DFT results

crystal	symmetry	experiment	theory	remark	ΔHf [eV atom⁻¹]
Mg4ZnS5	R3m	-	optB88-vdW	-	-1.5
Al3As2In4Sb5	R3m	-	DFT-HSE06	-	-0.3
Tl3In2Cl2Br3	Cm	-	DFT-PBEsol	-	-0.8
magnesium silver indium selenide Mg2AgInSe4	I-42m	-	DFT (LDA)	-	-0.8
B3Al4P3As4	R3m	-	DFT-PBEsol	-	-0.1
AgCuHgSiTe4	I-4	-	DFT-HSE06	-	-0.2
intermetallic CrMoAu10	C2/m	-	DFT-r2SCAN	-	0.1
La3Y3Hg3Mg2Al	Imm2	-	r2SCAN+SOC	-	-0.4
Cu2SeSnTe2	Cmc21	-	DFT (LDA)	doubtful: it includes the strain energy of another functional's geometry	-0.1
intermetallic Co4NbV3	I4/mmm	-	SevenNet-0 (machine-learned potential)	-	-0.1
molybdenum aluminum silicide MoAlSi	Fdd2	-	SOGGA	-	-0.5
BGa3In2N6	Pmm2	-	r2SCAN+SOC	-	-0.3
strontium copper oxide SrCu2O4	I41/a	-	DFT-HSE06	doubtful: it includes the strain energy of another functional's geometry	-1.2
ordered Mg0.5Hg1.5La	P4/mmm	-	r2SCAN+D3(BJ)	-	-0.5
CaLaIrGa	Amm2	-	DFT-PBEsol	-	-0.6
gallium aluminum nitride Ga4Al3N7	R3m	-	DFT-r2SCAN	-	-1.1
lutetium silver selenide LuAgSe2	P2/m	-	DFT (LDA)	doubtful: it includes the strain energy of another functional's geometry	-1.1
Mg3S2Se	Immm	-	SevenNet-0 (machine-learned potential)	-	-1.3
NiSb2	Pnnm	formation enthalpy -74.1 kJ/mol, or -0.256 eV/atom (ε)	PET-OMat-S (machine-learned potential)	-	-0.2
cadmium mercury zinc sulfide CdHg2ZnS4	Amm2	-	vdW-DF3-opt2	doubtful: it includes the strain energy of another functional's geometry	-0.5
VMo2Co9	P-3m1	-	DFT-r2SCAN	-	0.1
Ba4S3Sr2Te3	Cm	-	DFT-PBEsol	-	-1.9
intermetallic Mg2CuSn	P4/mmm	-	DFT-HSE06	doubtful: it relaxed to a cell whose proportions differ from the given one's by over 8%	-0.1
Li2O4PTl	I-42m	-	RPA@r2SCAN	-	-2.2
La8AgAuAl2	I4/mmm	-	BEEF-vdW	-	-0.3
calcium iridium ruthenium germanide CaIrRuGe2	I-4m2	-	DFT-PBEsol	-	-0.6
full-Heusler Ga2LiRh	-	-	PET-OMat-S (machine-learned potential)	-	-0.5
intermetallic TaNb2W3	P4/mmm	-	PET-OMat-S (machine-learned potential)	-	0.0
ordered Ti0.5Zr0.5B2	P6/mmm	-	DFT-r2SCAN	-	-1.1
Pb2SeSn2Te3	R3m	-	DFT-HSE06	doubtful: it includes the strain energy of another functional's geometry	-0.4
intermetallic Sr5CaAg4Li2	C2/m	-	DFT-PBEsol	-	-0.1
Br4HfN4Ti3	Pm	-	r2SCAN+D3(BJ)	-	-1.7